{"compound": "Ta2WRu", "space_group": "Fm-3m", "method": "rMS-RPBEl", "Fermi-surface average of v_F [10⁵ m/s]": 4.474}
{"compound": "Nb5V", "space_group": "C2/m", "method": "HSE06 hybrid DFT", "computed energy gap [eV]": 0.00}
{"compound": "ScV5", "space_group": "Cmmm", "system": "on the lattice of ScMo5", "method": "r2SCAN meta-GGA", "nearest-neighbor distance averaged over all atoms [Å]": 2.635, "avg. 1NN shell distance (V site) [Å]": 2.883}
{"compound": "Mn2Mo", "space_group": "I4/mmm", "method": "DFT (PBEsol)", "remark": "without LO-TO splitting", "top zone-centre optical mode [cm⁻¹]": 208}
{"compound": "LuZrTi2P2", "space_group": "I4mm", "system": "-1.5% biaxial strain in the (001) plane", "method": "MACE-MPA-0 (machine-learned potential)", "strain energy [meV atom⁻¹]": 6.985, "mean in-plane stress σ_∥ (positive = tensile) [GPa]": -4.423}
{"compound": "WRh2", "space_group": "Cmcm", "method": "r²SCAN+rVV10", "heat of formation [eV atom⁻¹]": -0.25}
{"compound": "Zr2VWCo2Si4", "space_group": "C222", "method": "AM05", "D(E) averaged from about 0.4 eV below to about 0.4 eV above E_F [states/eV per atom]": 0.923, "spin polarization P close to the Fermi level [%]": -6.58, "maximum local spin moment [Bohr magnetons]": 0.865}
{"compound": "ordered Ga0.2Al0.8As", "space_group": "Cm", "method": "GFN1-xTB (tight binding)", "remark": "without LO-TO splitting", "top zone-centre optical mode [cm⁻¹]": 350}